First-principles data

r²SCAN predicts that As substituting for Ti in Ti3Al (P63/mmc) (1 in 18) has a unit-cell parameter a of 5.764 angstrom, a c of 4.617 angstrom, an average distance from the dopant site to its 12 nearest neighbors of 2.849 angstrom and a per-atom volume change ΔV/V0 of -0.654 %. r²SCAN gives Li₂AgInCl₆ (lithium silver indium chloride) (#146) a unit-cell parameter a of 6.497 angstrom and a c of 17.87 angstrom. r²SCAN predicts that HfTi3C2Se2 (P3m1) has a unit-cell parameter a of 3.318 angstrom and a c of 11.81 angstrom. rVV10 predicts that the Cl_{Se} defect (6-fold site) in Sb₂SeTe₂ (#2) (1 out of 6) has a unit-cell parameter a of 4.348 angstrom, a unit-cell edge length b of 11.23 angstrom, a c of 11.41 angstrom, an average distance from the dopant site to its 6 nearest neighbors of 3.193 angstrom and a per-atom volume change ΔV/V0 of 0.641 %. PBEsol predicts that a (001)-oriented film of intermetallic Sc₃Zr₂Co₂ (film thickness ~15 Å, plane indexed on the ordered lattice) has a unit-cell parameter a of 3.241 angstrom, a unit-cell edge length b of 10.90 angstrom, an average nearest-neighbor distance ⟨dNN⟩ of 2.507 angstrom and a z_max − z_min of the atomic positions of 13.56 angstrom. PBEsol gives a (11-20) film of Zr2InN (about 10 Å thick (on the ordered crystal's own axes)) a unit-cell parameter a of 5.636 angstrom, a unit-cell edge length b of 7.668 angstrom, an average nearest-neighbor distance ⟨dNN⟩ of 2.395 angstrom and a z_max − z_min of the atomic positions of 8.230 angstrom. r²SCAN gives Co₂Sb₃ (cobalt antimonide) (#167) a unit-cell parameter a of 6.484 angstrom and a c of 15.72 angstrom. r²SCAN gives the Zn_{In} defect (8-fold site) in intermetallic Y₃In₄ (#148) (1 out of 16) a unit-cell parameter a of 14.04 angstrom, a c of 6.372 angstrom, an average distance from the dopant site to its 8 nearest neighbors of 3.066 angstrom and a per-atom volume change ΔV/V0 of -1.115 %.